## gas-phase reaction [InH2(NEt2)]2 → 2 InH2(NEt2)
a collision-limit estimate on ωB97M(2)//PBE0-D3(BJ) results
remark: not checked against measurements
maximum possible log10 k∞ at 200 °C, k∞ in s⁻¹: -1.9
maximum possible log10 k∞ at 300 °C, k∞ in s⁻¹: 2.1
maximum possible log10 k∞ at 400 °C, k∞ in s⁻¹: 4.9

## the gas-phase reaction Zn(C5Me5)2 → Zn(C5Me5) + C5Me5
a collision-limit estimate on PBE0-D3(BJ) results
remark: not checked against measurements
maximum possible log10 k∞ at 200 °C, k∞ in s⁻¹: -4.0
maximum possible log10 k∞ at 300 °C, k∞ in s⁻¹: 0.3
maximum possible log10 k∞ at 400 °C, k∞ in s⁻¹: 3.3

## gas-phase reaction Pt(CO)3(CNMe) → Pt(CO)2(CNMe) + CO, CNMe: methyl isocyanide
a collision-limit estimate on ωB97M(2)//PBE0-D3(BJ) results
remark: not checked against measurements
maximum possible log10 k∞ at 200 °C, k∞ in s⁻¹: 12.1

## gas-phase reaction [ZnMe(NEt2)]2 → 2 ZnMe(NEt2)
a collision-limit estimate on PBE0-D3(BJ) results
remark: not checked against measurements
maximum possible log10 k∞ at 200 °C, k∞ in s⁻¹: 7.0
maximum possible log10 k∞ at 300 °C, k∞ in s⁻¹: 9.2
maximum possible log10 k∞ at 400 °C, k∞ in s⁻¹: 10.7

## gas-phase reaction SiMe2(OMe)2 → SiMe2(OMe) + OMe
a collision-limit estimate on CCSD(T)//PBE0-D3(BJ) results
remark: not checked against measurements
maximum possible log10 k∞ at 200 °C, k∞ in s⁻¹: -36.8
maximum possible log10 k∞ at 300 °C, k∞ in s⁻¹: -26.9
maximum possible log10 k∞ at 400 °C, k∞ in s⁻¹: -20.0

## gas-phase reaction SiI → Si + I
a collision-limit estimate on ωB97M-V//PBE0-D3(BJ) results
remark: not checked against measurements
maximum possible log10 k∞ at 200 °C, k∞ in s⁻¹: -17.2
maximum possible log10 k∞ at 300 °C, k∞ in s⁻¹: -11.6
maximum possible log10 k∞ at 400 °C, k∞ in s⁻¹: -7.7

## gas-phase reaction GeCl2(OiPr)2 → GeCl(OiPr)2 + Cl
a collision-limit estimate on r2SCAN-D4//PBE0-D3(BJ) results
remark: not checked against measurements
maximum possible log10 k∞ at 200 °C, k∞ in s⁻¹: -24.4
maximum possible log10 k∞ at 300 °C, k∞ in s⁻¹: -17.1
maximum possible log10 k∞ at 400 °C, k∞ in s⁻¹: -12.0

## the gas-phase reaction TaCl5(NH2Me) → TaCl5 + MeNH2
a collision-limit estimate on r2SCAN-D4//PBE0-D3(BJ) results
remark: not checked against measurements
maximum possible log10 k∞ at 200 °C, k∞ in s⁻¹: 4.5
maximum possible log10 k∞ at 300 °C, k∞ in s⁻¹: 6.9
maximum possible log10 k∞ at 400 °C, k∞ in s⁻¹: 8.5

## gas-phase reaction [MoI4]2 → 2 MoI4
a collision-limit estimate on ωB97M-V//PBE0-D3(BJ) results
remark: not checked against measurements; a ground state's spin is unsure; at the collision or kT/h limit
maximum possible log10 k∞ at 300 °C, k∞ in s⁻¹: 13.1

## gas-phase reaction [Y(OH)3]2 → 2 Y(OH)3
a collision-limit estimate on ωB97M-V//PBE0-D3(BJ) results
remark: not checked against measurements
maximum possible log10 k∞ at 200 °C, k∞ in s⁻¹: -10.9
maximum possible log10 k∞ at 300 °C, k∞ in s⁻¹: -5.8
maximum possible log10 k∞ at 400 °C, k∞ in s⁻¹: -2.2

## the gas-phase reaction [Pb(NMe2)2]2 → 2 Pb(NMe2)2
a collision-limit estimate on r2SCAN-D4//PBE0-D3(BJ) results
remark: not checked against measurements
maximum possible log10 k∞ at 200 °C, k∞ in s⁻¹: 5.1
maximum possible log10 k∞ at 300 °C, k∞ in s⁻¹: 7.8
maximum possible log10 k∞ at 400 °C, k∞ in s⁻¹: 9.6

## gas-phase reaction Zn(acac)2 → Zn(acac) + acac, acac: acetylacetonato
a collision-limit estimate on CCSD(T)//PBE0-D3(BJ) results
remark: not checked against measurements
maximum possible log10 k∞ at 200 °C, k∞ in s⁻¹: -26.5
maximum possible log10 k∞ at 300 °C, k∞ in s⁻¹: -18.2
maximum possible log10 k∞ at 400 °C, k∞ in s⁻¹: -12.3